DFT results

DFT-r2SCAN predicts that CsCl-type TiCo has a magnetic moment per atom of 0.4 μ_B/atom.
DFT-PBE gives hexagonal CoW (P$\bar{6}$m2) a magnetic moment per atom of 0.3 μ_B/atom.
DFT (LDA) predicts that monoclinic MnPbCl$_{2}$I$_{2}$ (P2/m) has a magnetic moment per atom of 0.8 μ_B/atom.
DFT-PBEsol gives the (11-20) surface of NaCrS2 (P-3m1) (5.3 Å film) a magnetic moment per atom of 0.5 μ_B/atom.
DFT-r2SCAN predicts that trigonal Mn$_{3}$Cd$_{2}$ZnTe$_{6}$ (P312) (remark: not the ground state) has a magnetic moment per atom of 1.2 μ_B/atom.
DFT-r2SCAN predicts that a monoclinic CuCo(001) slab (P2/m) (18.2 Å thick) has a magnetic moment per atom of 0.9 μ_B/atom.
DFT-r2SCAN gives a thin (111)-oriented layer of Pt$_{3}$Gd (thickness ≈ 9 Å) a magnetic moment per atom of 1.8 μ_B/atom.
PBE+rVV10L predicts that a sheet of YMoSe3 (P3m1) (1 layer) has a magnetic moment per atom of 0.2 μ_B/atom.
DFT-r2SCAN gives a two-dimensional (2D) nanosheet of ordered CrI$_{0.5}$Br$_{2.5}$ a magnetic moment per atom of 0.8 μ_B/atom.
PW91 predicts that D03 trimanganese silicide (remark: doubtful) has a magnetic moment per atom of 0.3 μ_B/atom.
DFT-PBEsol predicts that triclinic PdPtFe (P1) has a magnetic moment per atom of 1.3 μ_B/atom.
DFT-PBEsol gives a monoclinic MnCa$_{3}$O$_{4}$(010) slab (C2/m) (6.6 Å thick) a magnetic moment per atom of 0.6 μ_B/atom.
DFT-r2SCAN predicts that a two-dimensional (2D) nanosheet of monoclinic SnVSe$_{4}$ (P2/m) (1-layer) (remark: doubtful) has a magnetic moment per atom of 0.2 μ_B/atom.
DFT-PBE predicts that Ni2O3 (R-3c) has a magnetic moment per atom of 0.2 μ_B/atom.
DFT-PBE predicts that an orthorhombic Pd$_{2}$ZnMn(110) slab (Pmmm) (6.7 Å thick) has a magnetic moment per atom of 1.1 μ_B/atom.
DFT-PBEsol gives RhCo4 (I4/m) a magnetic moment per atom of 1.5 μ_B/atom.
DFT (LDA) gives rock-salt terbium monoselenide (Fm$\bar{3}$m) a magnetic moment per atom of 3.2 μ_B/atom.
DFT-PBEsol gives a tetragonal Au$_{2}$Ti(110) slab (I4/mmm) (12.1 Å thick) a magnetic moment per atom of 0.0 μ_B/atom.
Measurements on CrTe (P63/mmc) find a saturation moment per atom of 1.2 μB (hexagonal pyrrhotite structure, 0 K). DFT-HSE06 gives NiAs-type chromium monotelluride (P6$_{3}$/mmc) a magnetic moment per atom of 2.0 μ_B/atom.
DFT-PBE gives α-VSr$_{2}$O$_{4}$ (I4/mmm) a magnetic moment per atom of 0.1 μ_B/atom.
DFT-PBEsol gives the (100) surface of BaFe2OS2 (Pmmn) (3.8 Å film) a magnetic moment per atom of 1.0 μ_B/atom.
rVV10 predicts that Co2PdPt3Ni2 (Amm2) has a magnetic moment per atom of 0.8 μ_B/atom.
PBE+D3(BJ) gives a sheet of Mn4Se3Te (Amm2) (1 layer) a magnetic moment per atom of 0.7 μ_B/atom.
DFT-PBEsol gives an orthorhombic VMnO$_{4}$(100) slab (Cmmm) (12.6 Å thick) a magnetic moment per atom of 0.5 μ_B/atom.
DFT-r2SCAN predicts that tetragonal EuSrGe$_{4}$ (I$\bar{4}$m2) has a magnetic moment per atom of 1.1 μ_B/atom.
DFT-PBEsol gives orthorhombic CrTi$_{2}$N$_{3}$ (Immm) a magnetic moment per atom of 0.3 μ_B/atom.
PBE+D3(BJ) predicts that trigonal CoSO (P3m1) has a magnetic moment per atom of 0.1 μ_B/atom.
DFT-PBE predicts that rhombohedral HgRu$_{3}$C (R$\bar{3}$m) has a magnetic moment per atom of 0.1 μ_B/atom.
Measurements on Fe (fcc, Fm-3m) find a saturation moment per atom of 2.5 μB (film, metastable fcc, epitaxial, high-spin, lattice constant 3.65 A). DFT-PBE gives fcc Fe (Fm-3m) (remark: not the ground state) a magnetic moment per atom of 1.0 μ_B/atom.
DFT-PBEsol predicts that the (001) surface of LiCu2F5 (Cmcm) (9.7 Å film) has a magnetic moment per atom of 0.2 μ_B/atom.
DFT (LDA) gives monoclinic VMnSi$_{2}$ (P2$_{1}$) a magnetic moment per atom of 0.1 μ_B/atom.
HSE03 predicts that MnBiSbTe4 (R3m) has a magnetic moment per atom of 0.7 μ_B/atom.